Computed values

According to r2SCAN, a neutral Ir vacancy in SrMgIrGe2 in I-4m2 (25-atom cell) has a mean outward shift of the defect site's first shell of neighbours of 0.237 Å and a largest shift of a host atom of 0.239 Å. At the r2SCAN level, a neutral vacant tantalum site in Ca₂TaPt₃Si₄ in P-4m2 (periodic cell with 40 atoms) shows a mean outward shift of the defect site's first shell of neighbours of -0.074 Å and a largest shift of a host atom of 0.127 Å. At the r2SCAN level, a neutral vacant potassium site in dittmarite-type KH₂CoPO₅ (periodic cell with 40 atoms) shows a mean outward shift of the defect site's first shell of neighbours of 0.044 Å and a largest shift of a host atom of 0.330 Å. At the r2SCAN level, a neutral vacant chlorine site in matlockite-type yttrium oxychloride (periodic cell with 24 atoms) shows a mean outward shift of the defect site's first shell of neighbours of -0.032 Å and a largest shift of a host atom of 0.156 Å. At the r2SCAN+D3(BJ) level, a neutral vacant sulfur site (site 4 of 6) in HfSn₄S₆Se₄ in P3m1 (periodic cell with 45 atoms) shows a mean outward shift of the defect site's first shell of neighbours of 0.064 Å and a largest shift of a host atom of 0.625 Å. At the r2SCAN level, a neutral Ba vacancy in Ba2LuBiO6 in Fm-3m (30-atom cell) shows a mean outward shift of the defect site's first shell of neighbours of 0.093 Å and a largest shift of a host atom of 0.143 Å. According to r2SCAN, a neutral vacant indium site (12-fold site) in CaPdIn₅ in P4/mmm (periodic cell with 28 atoms) has a mean outward shift of the defect site's first shell of neighbours of -0.053 Å and a largest shift of a host atom of 0.093 Å. According to r2SCAN, neutral antisite indium on the iridium sublattice in Ti₂Ir₂In in P4/mbm (periodic cell with 40 atoms) has a mean outward shift of the defect site's first shell of neighbours of 0.093 Å and a largest shift of a host atom of 0.195 Å. At the r2SCAN level, a neutral Si vacancy (site 11 of 15) in SnSi15 in Cm (48-atom cell) shows a mean outward shift of the defect site's first shell of neighbours of -0.489 Å and a largest shift of a host atom of 2.137 Å. According to r2SCAN, neutral antisite zirconium on the barium sublattice in Ba₂LaZrO₆ in C2/m (periodic cell with 30 atoms) has a mean outward shift of the defect site's first shell of neighbours of -0.593 Å and a largest shift of a host atom of 1.122 Å. According to r2SCAN, a neutral vacant germanium site in YbRu₂Ge₂ in I4/mmm (periodic cell with 25 atoms) has a mean outward shift of the defect site's first shell of neighbours of -0.285 Å and a largest shift of a host atom of 0.327 Å. According to r2SCAN, neutral antisite aluminum on the arsenic sublattice (site 5 of 6) in Al₇PAs₆ in R3m (periodic cell with 42 atoms) has a mean outward shift of the defect site's first shell of neighbours of 0.104 Å and a largest shift of a host atom of 0.203 Å. At the r2SCAN level, a neutral vacant indium site (site 1 of 2) in FeRh₄ZnIn₂ in P4/mmm (periodic cell with 32 atoms) shows a mean outward shift of the defect site's first shell of neighbours of -0.086 Å and a largest shift of a host atom of 0.086 Å. At the r2SCAN level, a neutral vacant scandium site (next to 3 Ga and 4 Pd) in Sc₄PdGa₃ in Pmm2 (periodic cell with 32 atoms) shows a mean outward shift of the defect site's first shell of neighbours of 0.025 Å and a largest shift of a host atom of 0.103 Å. At the PBEsol level, a neutral vacant yttrium site in LaY₂Fe₉ in R-3m (periodic cell with 36 atoms) shows a mean outward shift of the defect site's first shell of neighbours of -0.024 Å and a largest shift of a host atom of 0.359 Å. According to r2SCAN, a neutral vacant germanium site in Ru₂GeSn in P4/mmm (periodic cell with 32 atoms) has a mean outward shift of the defect site's first shell of neighbours of 0.068 Å and a largest shift of a host atom of 0.123 Å.